First-principles data

Q: What does DFT (PBEsol) give for tetragonal Rh2KP2 (I4/mmm)?
A: The ab-plane electron-phonon resistivity at 300 K is 13.66 μΩ cm, the phonon-induced electrical resistivity in the c direction at 300 K is 149.3 μΩ cm, the electron-phonon mass enhancement parameter λ is 0.234 and the electron mean free path λ (300 K) is 12.61 nm.